Crystal; Space group; System; Functional; Remark; Result; lab value
silver iron disulfide; I4̄, tetragonal; -; r2SCAN; without LO-TO splitting; highest optical phonon frequency at Γ 368 cm^-1; -
BaCuCrAs2; I-4m2; -; HSE06; -; "D(E) averaged from about 0.4 eV below to about 0.4 eV above E_F 0.279 states/eV per atom; DOS spin polarization near E_F 90.51 %; largest atomic spin magnetic moment 3.482 μ_B"; -
DyRuSi₃; I4mm, tetragonal; -; HSE06; -; magnetization M 1.0 μ_B/atom; -
Rb₂MgI₄; I4/mmm, tetragonal; -; BLYP; -; "C13 7.33 GPa; C33 18.88 GPa; C44 3.44 GPa; ν_VRH 0.303; aggregate compressional wave velocity V_P 2.128 km s⁻¹; polycrystalline transverse sound velocity 1.131 km s⁻¹"; -
Te2Se; Cmcm; -; PBEsol+D3; doubtful: it includes the strain energy of another functional's geometry; energy relative to the R3m phase 44.40 meV per atom; -
HfTiSe₂Te₂; P2/m, monoclinic; -; optB88-vdW; without LO-TO splitting; highest optical phonon frequency at Γ 232 cm^-1; -
spinel cadmium indium oxide; -; -; r2SCAN; without LO-TO splitting; highest optical phonon frequency at Γ 602 cm^-1; -
rock-salt baria; Fm3̄m, cubic; -; PET-OMAD-S+D3(BJ) (machine-learned potential); -; V/N 20 A^3/atom; -
Mn₉CoPt₂; P3̄m1, trigonal; -; PBEsol; not the ground state; formation energy from the elements -0.1 eV/atom; -
NaTaN₂; R3̄m, rhombohedral; pressure: 7.5 GPa; HSE06@PBE; -; calculated band gap E_g 2.3 eV; -
Mg₂ZnCdTe₄; I4̄, tetragonal; -; PBEsol; -; static dielectric constant κ 10; -
Mg₄P₂O; I4/mmm, tetragonal; -; LDA; -; V/N 15 A^3/atom; -
TaCu₂Ga₃; P4/mmm, tetragonal; -; PET-OMat-S (machine-learned potential); -; V/N 15 A^3/atom; -
Cu2GeS3; Imm2; +2.4% uniaxial strain along [001], other dimensions held; PBEsol; without LO-TO splitting; highest optical phonon frequency at Γ 375 cm^-1; -
CaO; P63/mmc; -; PBEsol; -; "Voigt–Reuss–Hill shear modulus 35.00 GPa; Hill-averaged Young's modulus 93.33 GPa; C11 123.1 GPa; C12 96.27 GPa; C13 49.52 GPa"; "CaO (Fm-3m): Young's modulus 181 GPa (polycrystal, 273 K); CaO (lime, Fm-3m): shear modulus 81.2 GPa (298 K)"
Ti₂WC₂; Cm, monoclinic; -; TM; -; V/N 12 A^3/atom; -
NbRuCo₂; P4/mmm, tetragonal; -; BEEF-vdW; -; "D(E) averaged from about 0.2 eV below to about 0.2 eV above E_F 1.087 states/eV per atom; average Fermi velocity 3.156 10⁵ m/s; Voigt–Reuss–Hill shear modulus 120.9 GPa; Hill-averaged Young's modulus 309.7 GPa; C11 338.7 GPa; C12 208.7 GPa"; -
MgZr₂Al; P4/mmm, tetragonal; -; optPBE-vdW; without LO-TO splitting; highest optical phonon frequency at Γ 287 cm^-1; -
cubic trisodium antimonide; -; uniaxial [001] strain of +1%, laterally clamped; PBEsol; -; min. optical phonon freq. at Γ (imag. as negative) 82.10 cm^-1; -
BaScSi; P4/nmm; -; r2SCAN; -; c-axis resistivity scaling figure of merit (ρ_0λ) 21.68 10⁻¹⁶ Ω m²; -
Rb₂Ra₂SO₂; C2/m, monoclinic; -; HSE06; -; V/N 33 A^3/atom; -
Ta₃Si; Pm3̄m, cubic; -; r2SCAN; -; "D(E) averaged from about 0.2 eV below to about 0.2 eV above E_F 0.889 states/eV per atom; average Fermi velocity 3.204 10⁵ m/s; intraband plasma frequency ω_p (isotropic average) 4.721 eV; directionally averaged resistivity–mean free path product 9.042 10⁻¹⁶ Ω m²"; -
Cs₂KRbTe₂; P4̄m2, tetragonal; -; HSE03+SOC; -; min. optical phonon freq. at Γ (imag. as negative) 34.48 cm^-1; -
Zr₄O; Pm3̄m, cubic; -; TM; -; V/N 19 A^3/atom; -
AuIrS₂; R3̄m, rhombohedral; -; PBEsol; -; V/N 19 A^3/atom; -
Fe₂AlGe; P4/mmm, tetragonal; -; PBEsol; -; formation energy from the elements -0.3 eV/atom; -
Cd2Cl3Br; Pmm2; -; r2SCAN+D3(BJ); -; calculated smallest valence-to-conduction band gap at the same k-point 3.259 eV; -
GaSb₃Se₄Te₂; R3m, rhombohedral; (0001) plane strained biaxially by -0.8%; rVV10; -; V/N 28 A^3/atom; -
Si2SSe3; C2; -; PET-OMat-S (machine-learned potential); -; bulk modulus B_0 19 GPa; -
Ti₄Ru; I4/m, tetragonal; lattice parameters set to Zr₄Ru values; LDA; -; D(E) averaged from about 0.2 eV below to about 0.2 eV above E_F 1.799 states/eV per atom; -
Fe₂CoPd₃; P2/m, monoclinic; -; r2SCAN+rVV10; -; V/N 13 A^3/atom; -
Y₅InN₆; P2/m, monoclinic; (010) plane strained biaxially by +0.8%; PBEsol; -; min. optical phonon freq. at Γ (imag. as negative) 81.11 cm^-1; -